When Ni₅PdPt₄ (#123) is calculated with EAM (force field), the V/N is 13 Å³ per atom.
When SeOH2 (Pca21) (at 3 GPa) is calculated with r2SCAN+D3(BJ), the V/N is 11 Å³ per atom.
When CGa₄O₄ (#36) is calculated with TPSS, the enthalpy of formation is -1.4 eV/atom.
We ran DFT (PBEsol) on Ca₃Cu₂Mg₂P₄ (#164) and found that its optical extinction coefficient at a wavelength of 193 nm is 2.247.
When Au₄Cu₃Hg (#139) is calculated with hybrid DFT (HSE06), the compression modulus is 129 GPa.
When Y4CuSeS2 (P2/m) is calculated with DFT (r2SCAN), the enthalpy of formation is -1.7 eV/atom.
When MgNNi (#123) is calculated with DFT (r2SCAN), the compression modulus is 143 GPa.
We ran DFT (PBEsol) on LuIrAl (P-62m) (-2.4% biaxial strain in the (0001) plane) (remark: without LO-TO splitting) and found that its top zone-centre optical mode is 341 cm-1.